Computed values

## PtSbS [P213, cubic]
PBEsol+SOC results
ħΩ_p: 2.7 eV
r.m.s. band velocity at the Fermi level: 0.34 ×10⁶ m/s
density of states at the Fermi level for both spins: 0.50 per eV per atom
λep: 0.60
λtr: 0.57
median phonon energy weighted by α_tr²F(ω)/ω: 11 meV

## In3AsSe3 [Cm, monoclinic], at a temperature of 600 K
r2SCAN+rVV10 results
single-grain lattice thermal conductivity κl (a axis, 100 nm grain): 0.68 W/m·K
intragranular κ_lat along the b axis (grain size 100 nm): 1.2 W/m·K
single-grain lattice thermal conductivity κl (c axis, 100 nm grain): 0.62 W/m·K

## BaGa4O7 [Pmn21]
r2SCAN meta-GGA results
Ba a-axis RMS displacement at 298 K: 0.127 Å
u_rms(Ba) along b at 298 K: 0.138 Å
rms displacement of Ba along c at 298 K: 0.113 Å
Ga a-axis RMS displacement at 298 K: 0.084 Å
u_rms(Ga) along b at 298 K: 0.090 Å
rms displacement of Ga along c at 298 K: 0.085 Å

## Mg3In2Se6 [R3, rhombohedral], n-type carriers
HSE06+SOC results
maximum power factor per unit relaxation time (PF/τ) at 300 K: 1.8 ×10¹⁰ W/(m K² s)
maximum power factor per unit relaxation time (PF/τ) at 600 K: 4.9 ×10¹⁰ W/(m K² s)
maximum power factor per unit relaxation time (PF/τ) at 900 K: 8.6 ×10¹⁰ W/(m K² s)

## IrSiTe [P21/c, monoclinic]
HSE06+SOC results
intrinsic σ/τ at 900 K: 0.0018 ×10¹⁸ per Ω m s

## Bi4MgO8 [P-1, triclinic], p-type conduction
r2SCAN+SOC results
remark: The undoped crystal's own electrons and holes change the coefficient by 10 μV/K or more up to 10¹⁹ per cm³ at 900 K, and the second set's often at heavier doping and lower temperature too. Those values hang on the gap, and on giving electrons and holes the same relaxation time. r2SCAN usually makes a gap too narrow. HSE06 gives these bands a gap of 1.68 eV
Seebeck coefficient α for a doping density of 1e+18/cm³ at 600 K: 737 μV/K
Seebeck coefficient α for a doping density of 1e+19/cm³ at 600 K: 539 μV/K
Seebeck coefficient α for a doping density of 1e+20/cm³ at 600 K: 342 μV/K
Seebeck coefficient α for a doping density of 1e+21/cm³ at 600 K: 155 μV/K

## CrNb2O6 [C2/c], at 300 K
r2SCAN+U results
median group velocity of heat-carrying phonons along the direction of highest thermal conductivity: 2.8 km s⁻¹
median lifetime of phonons carrying heat along the best-conducting direction: 7.0 ps

## orthorhombic silicon diarsenide, at a temperature of 600 K
r2SCAN+rVV10 results
cutoff frequency for 50% of the phonon heat transport: 64 1/cm
cutoff frequency for 90% of the phonon heat transport: 126 1/cm